compound, space group, case, functional, remark, result
GaAl₂, -, "thin (001)-oriented layer, ~9 Å thick ({111} of the parent cubic lattice)", r2SCAN, -, density of states within about 0.2 eV of the Fermi level 0.418 states/eV per atom
(1 1 0)-oriented LiPd₂Sb surface, #225, 11.3-Å-thick slab, PBE+SOC, -, density of states within about 0.2 eV of the Fermi level 0.425 states/eV per atom
TiPdSi₂, #11, -, PBEsol, -, density of states within about 0.2 eV of the Fermi level 0.332 states/eV per atom
(11-20)-oriented trigonal BaSi₂ surface, -, 10.2-Å-thick slab, PBEsol, -, density of states within about 0.2 eV of the Fermi level 0.328 states/eV per atom
Ti, -, "thin (0001)-oriented layer, approximately 12 Å thick, with Cu on the outermost Ti sites", r2SCAN, doubtful, density of states within about 0.2 eV of the Fermi level 0.540 states/eV per atom
SnGe, #44, -, PBEsol, doubtful, density of states within about 0.2 eV of the Fermi level 0.059 states/eV per atom
(1 0 0)-oriented Co₂Al₃ surface, #12, 14.8-Å-thick slab, r2SCAN, "doubtful: the cells may differ in a second way, such as a distortion that only some of them made, so their differences needn't come from the stated change", density of states within about 0.2 eV of the Fermi level 0.505 states/eV per atom
(1 1 1)-oriented AuCu3-type LuGa₃ surface, -, 4.9-Å-thick slab, PBE, -, density of states within about 0.2 eV of the Fermi level 0.573 states/eV per atom
Ti₂GeSi₃, #5, -, PBEsol, -, density of states within about 0.2 eV of the Fermi level 0.372 states/eV per atom
(1 0 0)-oriented Au₃In surface, #59, 9.4-Å-thick slab, LDA (VWN), -, density of states within about 0.2 eV of the Fermi level 0.416 states/eV per atom
(0 1 0)-oriented CoPd₂Ni₃ surface, #38, 5.6-Å-thick slab, r2SCAN, -, density of states within about 0.2 eV of the Fermi level 1.140 states/eV per atom; spin polarisation near the Fermi level -70.65 %; largest spin moment on one atom 2.197 μB
ZrTiSi₄, #22, -, PBEsol, -, density of states within about 0.2 eV of the Fermi level 0.350 states/eV per atom
RuCoSi2, P21, "(100) surface, 13.7 Å film", PBEsol, -, density of states within about 0.2 eV of the Fermi level 0.518 states/eV per atom; spin polarisation near the Fermi level -9.89 %; largest spin moment on one atom 0.575 μB
V2ZnAl, P4/mmm, "(110) surface, 7.3 Å film", PBE, -, density of states within about 0.2 eV of the Fermi level 0.706 states/eV per atom
(0 1 0)-oriented WMo surface, #65, 6.7-Å-thick slab, WC, -, density of states within about 0.2 eV of the Fermi level 0.962 states/eV per atom
Au, -, "thin (111)-oriented layer, approximately 7 Å thick, with Cu on the outermost Au sites", PBEsol, -, density of states within about 0.2 eV of the Fermi level 0.345 states/eV per atom
(1 1 1)-oriented face-centered cubic Pd surface, -, 4.5-Å-thick slab, PBEsol, doubtful, density of states within about 0.2 eV of the Fermi level 2.313 states/eV per atom
(1 1 1)-oriented Co surface, #225, 12.0-Å-thick slab, PBE, -, density of states within about 0.2 eV of the Fermi level 0.909 states/eV per atom; spin polarisation near the Fermi level -66.57 %; largest spin moment on one atom 1.760 μB
(0 1 0)-oriented PdAuSn₈ surface, #21, 11.5-Å-thick slab, optB88-vdW, -, density of states within about 0.2 eV of the Fermi level 0.438 states/eV per atom
TiCoSi, P-62m, -, PBEsol, -, density of states within about 0.2 eV of the Fermi level 0.724 states/eV per atom
(0 1 0)-oriented PtNiGe₂ surface, #26, 6.1-Å-thick slab, PBEsol, -, density of states within about 0.2 eV of the Fermi level 0.631 states/eV per atom
B20 NiSi, P213, "(001) surface, 8.9 Å film", LDA, -, density of states within about 0.2 eV of the Fermi level 0.307 states/eV per atom
(11-20)-oriented HfZrCN surface, #156, 4.8-Å-thick slab, PBE, -, density of states within about 0.2 eV of the Fermi level 0.581 states/eV per atom
(1 0 1)-oriented LaMn₂Si₂ surface, #139, 3.7-Å-thick slab, PBEsol, -, density of states within about 0.2 eV of the Fermi level 0.849 states/eV per atom; spin polarisation near the Fermi level 2.90 %; largest spin moment on one atom 2.826 μB
(1 1 1)-oriented fcc Cu surface, -, 12.4-Å-thick slab, LDA, -, density of states within about 0.2 eV of the Fermi level 0.308 states/eV per atom
BaSn₅, #191, -, r2SCAN, doubtful, density of states within about 0.2 eV of the Fermi level 0.392 states/eV per atom
HfZrSe₂Te₂, #6, "two-dimensional crystal, 2 monolayers", LDA, -, density of states within about 0.2 eV of the Fermi level 0.217 states/eV per atom
Cu2As, P4/nmm, "(001) surface, 17.8 Å film", PBE+D3(BJ), -, density of states within about 0.2 eV of the Fermi level 0.410 states/eV per atom
(1 1 1)-oriented YB₆ surface, #221, 7.0-Å-thick slab, PBEsol, doubtful, density of states within about 0.2 eV of the Fermi level 0.096 states/eV per atom
PdAl₂, #225, -, PBE, -, density of states within about 0.2 eV of the Fermi level 0.390 states/eV per atom; mean Fermi velocity 10.52 10⁵ m/s
B20 PtAl, P213, "(001) surface, 4.9 Å film", r2SCAN, doubtful, density of states within about 0.2 eV of the Fermi level 0.362 states/eV per atom
(1 1 0)-oriented In₃Sn₂ surface, #12, 9.2-Å-thick slab, PBE, -, density of states within about 0.2 eV of the Fermi level 0.411 states/eV per atom